{"formula": "Si₀.₁₅₆₂₅Ge₀.₈₄₃₇₅–Ge heterointerface on Si₀.₂₅Ge₀.₇₅(001)", "xc": "HSE06+SOC", "electron barrier from the first layer into the second [eV]": -0.033, "hole barrier from the first layer into the second [eV]": -0.162, "calculated first layer's gap [eV]": 0.899, "calculated second layer's gap [eV]": 0.704}
{"formula": "Sr₀.₅Pb₀.₅Ti₀.₇₅Ge₀.₂₅O₃–YInO₃ heterointerface on SrTiO₃(001)", "xc": "a dielectric-dependent hybrid+SOC", "remark": "this method failed a lab check: barrier for electrons", "electron barrier from the first layer into the second [eV]": 1.481}
{"formula": "Sr₀.₅Pb₀.₅Zr₀.₅Hf₀.₅O₃–LaAl₀.₅Y₀.₅O₃ heterointerface on LaAl₀.₅Y₀.₅O₃(001)", "xc": "a dielectric-dependent hybrid+SOC", "remark": "this method failed a lab check: barrier for electrons", "electron barrier from the first layer into the second [eV]": 1.992}
{"formula": "Al₀.₄₃₇₅Ga₀.₅₆₂₅Sb–In₀.₇₅Al₀.₂₅As heterointerface on InAs(001)", "xc": "HSE06+SOC", "electron barrier from the first layer into the second [eV]": -0.944, "hole barrier from the first layer into the second [eV]": 0.504, "calculated first layer's gap [eV]": 1.113, "calculated second layer's gap [eV]": 0.674}
{"formula": "In₀.₈₁₂₅Al₀.₁₈₇₅As–InAs₀.₅₆₂₅P₀.₄₃₇₅ heterointerface on GaAs₀.₂₅Sb₀.₇₅(001)", "xc": "HSE06+SOC", "electron barrier from the first layer into the second [eV]": -0.048, "hole barrier from the first layer into the second [eV]": 0.071, "calculated first layer's gap [eV]": 0.720, "calculated second layer's gap [eV]": 0.744}
{"formula": "Cd₀.₆₈₇₅Mg₀.₃₁₂₅S–Hg₀.₂₅Mg₀.₇₅S heterointerface on MgS₀.₅₆₂₅Se₀.₄₃₇₅(001)", "xc": "HSE06+SOC", "electron barrier from the first layer into the second [eV]": 0.096, "hole barrier from the first layer into the second [eV]": 0.054, "calculated first layer's gap [eV]": 2.708, "calculated second layer's gap [eV]": 2.858}
{"formula": "Si₀.₈₁₂₅Ge₀.₁₈₇₅–Ge heterointerface on Si₀.₅Ge₀.₅(001)", "xc": "HSE06+SOC", "electron barrier from the first layer into the second [eV]": 0.530, "hole barrier from the first layer into the second [eV]": -0.698, "calculated first layer's gap [eV]": 0.849, "calculated second layer's gap [eV]": 0.681}
{"formula": "Al₀.₅₆₂₅Ga₀.₄₃₇₅As₀.₆₈₇₅P₀.₃₁₂₅–AlAs₀.₇₅P₀.₂₅ heterointerface on GaAs₀.₃₇₅P₀.₆₂₅(001)", "xc": "HSE06+SOC", "electron barrier from the first layer into the second [eV]": -0.252, "hole barrier from the first layer into the second [eV]": 0.221, "calculated first layer's gap [eV]": 1.865, "calculated second layer's gap [eV]": 1.834}